DFT results

HSE gives hexagonal Ti$_6$AlSiC$_4$ (No. 187) a calculated band gap E$_g$ of 0.0 eV.